Calculated properties

MoCr4 (I4/m); PBEsol; formation enthalpy 0.1 eV/atom
trigonal Au3In4Bi3 (P3m1); HSE06 (remark: doubtful); DOS within ~0.2 eV of EF 0.336 states/eV per atom
ScIn2Ga3N6 (P3m1), Pb substituting for Ga (site 2 of 3), 8.33% Pb; HSE06 (remark: doubtful); calculated largest Eg near the Fermi energy 0.869 eV
Hf8Sn (I4/mmm); r2SCAN; DOS within ~0.2 eV of EF 0.926 states/eV per atom
(10-11) trigonal BaZn2Bi2 surface (P-3m1), 10.8 Å thick film; r2SCAN; E_surf 0.3 J m-2
trigonal Hf2SnS6 (P-31m), freestanding sheet, thickness of 2 layers; optB88-vdW; VBM depth below vacuum 7.0 eV
V2Ir3Zn (P4/mmm), Au substituting for Zn, 1 in 4; PBEsol; DOS within ~0.4 eV of EF 0.891 states/eV per atom
(11-20) trigonal WCr3Al2C2 surface (P3m1), 7.2 Å thick film; HSE06 (remark: doubtful: it includes the strain energy of another functional's geometry); E_surf 1.5 J m-2
Mg2HfZn3 (P4/mmm), (101) surface, 12.0 Å film; r2SCAN+D3(BJ)-ATM+SOC; calculated energy band gap 0.0 eV
molybdite (MoO3), Fe incorporated on the Mo sublattice, 12.5% Fe substitution; r2SCAN+rVV10 (remark: doubtful); largest local spin magnetic moment μ_spin 1.732 μ_B
cubic Sr6GeO8 (Fm-3m), In incorporated on the Sr sublattice, 8.33% In substitution; PBEsol (remark: doubtful); total magnetic moment per cell 0.108 μ_B; largest local spin magnetic moment μ_spin 0.024 μ_B
orthorhombic NbWRh2Ni4 (Cmmm); r2SCAN; density ρ 11.69 g/cm³; mean nearest-neighbour (NN) spacing 2.599 Å; average distance from W to its 12 nearest neighbors 2.610 Å; average distance from Nb to its 12 nearest neighbors 2.633 Å